DFT results

We ran optB88-vdW//r²SCAN+rVV10 on the reaction [C4H9S]* + Ru(C6H6)(chd) → [C4H9S]Ru(C6H6)* + chd (Ru(C6H6)(chd) = (benzene)(1,3-cyclohexadiene)ruthenium) at a full inhibitor layer of butanethiol (bound by BuSH → C4H9S* + ½ H2; 5.7 per nm²), less one molecule per cell, on clean Ru(0001) (1.57 nm² supercell) (remark: not checked against measurements; from a constrained structure, not a true saddle) and found that its transition-state energy referenced to the reactants at infinite separation is 3.13 eV and its activation energy from the adsorbed state is 3.98 eV.
When the reaction O-[C3H9Si]* + Ir(acac)3 → O-Ir(acac)2* + [C3H9Si]acac (Ir(acac)3 = tris(acetylacetonato)iridium) at a full inhibitor layer of (dimethylamino)trimethylsilane (bound by SiMe3(NMe2) + H* → SiC3H9* + C2H7N; 2.8 per nm²), less one molecule per cell, on OH-terminated amorphous SiO2 (4.1 OH nm⁻²) (1.45 nm² supercell) is calculated with optB88-vdW//r²SCAN+rVV10 (remark: not checked against measurements; a higher saddle may lie on the way; one patch of a glass that a learned potential made; the slab has a lower form), the transition-state energy referenced to the reactants at infinite separation is 1.97 eV and the activation energy from the adsorbed state is 3.11 eV.
When the reaction [C5H4N]* + HfI4 → I* + [C5H4N]HfI3* at a full inhibitor layer of pyridine (bound by pyridine → C5H4N* + ½ H2; 4.7 per nm²) on bare W(110) (1.48 nm² cell) is calculated with optB88-vdW//r²SCAN+rVV10 (remark: not checked against measurements; from a constrained structure, not a true saddle), the transition-state energy referenced to the reactants at infinite separation is 1.15 eV and the activation energy from the adsorbed state is 1.76 eV.
We ran optB88-vdW//r²SCAN+rVV10 on the reaction Mo(PhEt)2 → C16H19Mo* + H* (by C-H scission; Mo(PhEt)2 = bis(ethylbenzene)molybdenum) at a full inhibitor layer of butylphosphonic acid (bound by BuPO3H2 → PC4H10O3* + ½ H2; 5.9 per nm²), less one molecule per cell, on bare Mo(110) (1.54 nm² cell) (remark: not checked against measurements; a structure isn't fully relaxed; from a constrained structure, not a true saddle; the reference layer relaxed to a lower form) and found that its transition-state energy referenced to the reactants at infinite separation is 4.39 eV, its activation energy from the adsorbed state is 5.15 eV and its TS energy on the inhibited surface relative to that on the uninhibited surface, each at its best site is 7.25 eV.